DFT (PBE) predicts that Os₃W (space group P6₃/mmc, No. 194) has a magnetization M of 0.00 Bohr magnetons per atom.
In experiments on Fe17Gd2 (R-3m), the saturation moment per atom is 1.21 μB (Th2Zn17 type, 4.2 K). DFT (PBE) predicts that rhombohedral Fe₁₇Gd₂ has a magnetization M of 1.28 Bohr magnetons per atom.
r2SCAN meta-GGA gives potassium oxide (K₂O) (space group I4₁/amd, No. 141) a magnetization M of 0.00 Bohr magnetons per atom.
r2SCAN+rVV10 gives Fe₂RbCsTe₄ (space group P2/c, No. 13) a magnetization M of 0.00 Bohr magnetons per atom.